[r2SCAN] V3SiC2 (P63/mmc, no. 194): unscreened intraband plasma energy = 4.26 eV, minimum Drude plasma frequency over polarization directions = 2.72 eV, position of the lowest plasmon resonance = 13.64 eV, percentage of solar radiation absorbed by an opaque slab = 44 %, visible light transmittance of a 10 nm film = 36 %, width of the hyperbolic frequency range = 0.00 eV
[r2SCAN] Ag4LaSr (Immm, no. 71): unscreened intraband plasma energy = 4.20 eV, minimum Drude plasma frequency over polarization directions = 3.47 eV, position of the lowest plasmon resonance = 9.23 eV, plasmonic figure of merit −ε′/ε″ at 633 nm = 0.90, percentage of solar radiation absorbed by an opaque slab = 35 %, visible light transmittance of a 10 nm film = 43 %
[r2SCAN+rVV10] Ba2SrPd (Immm): unscreened intraband plasma energy = 1.88 eV, minimum Drude plasma frequency over polarization directions = 1.81 eV, position of the lowest plasmon resonance = 6.75 eV, plasmonic figure of merit −ε′/ε″ at 633 nm = 0.44, percentage of solar radiation absorbed by an opaque slab = 45 %, visible light transmittance of a 10 nm film = 48 %
[r2SCAN] Cu3Si (Pmmm, no. 47): unscreened intraband plasma energy = 7.84 eV, minimum Drude plasma frequency over polarization directions = 6.96 eV, position of the lowest plasmon resonance = 17.38 eV, plasmonic figure of merit −ε′/ε″ at 633 nm = 0.78, percentage of solar radiation absorbed by an opaque slab = 26 %, visible light transmittance of a 10 nm film = 27 %
[r2SCAN] Al3Ga4MgCa2 (P-4m2, no. 115): unscreened intraband plasma energy = 4.46 eV, minimum Drude plasma frequency over polarization directions = 2.15 eV, position of the lowest plasmon resonance = 13.25 eV, percentage of solar radiation absorbed by an opaque slab = 40 %, visible light transmittance of a 10 nm film = 13 %, width of the hyperbolic frequency range = 0.24 eV
[r2SCAN] Zr3N2S (P63/mmc, no. 194): unscreened intraband plasma energy = 3.19 eV, position of the lowest plasmon resonance = 15.61 eV, plasmonic figure of merit −ε′/ε″ at 633 nm = 0.65, percentage of solar radiation absorbed by an opaque slab = 31 %, visible light transmittance of a 10 nm film = 24 %, width of the hyperbolic frequency range = 0.00 eV
[r2SCAN] ScZr2N3 (P-3m1): unscreened intraband plasma energy = 6.60 eV, minimum Drude plasma frequency over polarization directions = 5.38 eV, position of the lowest plasmon resonance = 2.63 eV, optical transparency window width ΔE above the plasmon = 0.09 eV, plasmonic figure of merit −ε′/ε″ at 633 nm = 4.3, percentage of solar radiation absorbed by an opaque slab = 24 %
[r2SCAN] Pd2La2GeSb (P-6m2, no. 187): unscreened intraband plasma energy = 3.08 eV, minimum Drude plasma frequency over polarization directions = 1.25 eV, position of the lowest plasmon resonance = 12.69 eV, plasmonic figure of merit −ε′/ε″ at 633 nm = 0.10, percentage of solar radiation absorbed by an opaque slab = 50 %, visible light transmittance of a 10 nm film = 46 %